tetragonal In₄Sn₂Bi (I4/mmm, tetragonal) / PBEsol / V/N: 27 Å^3/atom